Simulation summary

[PET-MAD-S 1.6 (machine-learned potential)] cubic TiV2Mo(1 1 0) surface in Fm-3m, cubic, 6.5 Å thick: γ_surf = 2.59 J m-2
[DFT-HSE06] tetragonal LaCu2(1 0 0) surface in I4_1/amd, tetragonal, 11.9 Å thick (remark: doubtful: it includes the strain energy of another functional's geometry): γ_surf = 1.01 J m-2
[SevenNet-0 (machine-learned potential)] cubic TaRuCoGa(1 1 0) surface in F-43m, cubic, 4.3 Å thick: γ_surf = 1.64 J m-2
[MACE-MPA-0 (machine-learned potential)] Ba2PtPdGa6 in R-3m, (11-20) surface, 6.5 Å film: γ_surf = 0.61 J m-2
[HSE03] tetragonal Mg4Pd5Au(1 1 0) surface in P4/mmm, tetragonal, 4.5 Å thick (remark: doubtful: it includes the strain energy of another functional's geometry): γ_surf = 1.04 J m-2
[DFT-r2SCAN] Pt2AgCu4 in R3m, (11-20) surface, 5.4 Å film: γ_surf = 1.75 J m-2
[HSE12] orthorhombic Nb2Ni2GeSi(0 1 0) surface in Pmc2_1, orthorhombic, 21.3 Å thick (remark: doubtful: it includes the strain energy of another functional's geometry): γ_surf = 2.71 J m-2
[DFT-PBEsol] Sc5Zn4Al in P4/mmm, (110) surface, 9.3 Å film: γ_surf = 1.50 J m-2